Simulation summary

## the reaction CH2CHC* → CHCHC* + H* on Si-terminated C54-TiSi2(111)
RPBE//rev-vdW-DF2 results
remark: not checked against measurements
reaction energy (each species adsorbed separately): 0.25 eV

## bare Mo(110), surface Mo atom (bonded to 10 Mo, and to Cl of the adsorbate; level with the adsorbate-free surface's top heavy atom; one of 2 alike) beside intact adsorbed AlCl3, coverage 0.89 per nm²
r2SCAN on r2SCAN+rVV10 geometries results
remark: at best metastable, as a reacted form is lower
Bader charge of Mo (ground state): 0.15 e
Bader charge of Mo (with the core hole, counting its charge): -0.28 e
range of the initial-state Mo 3d5/2 shifts over the like atoms (highest less lowest): 0.07 eV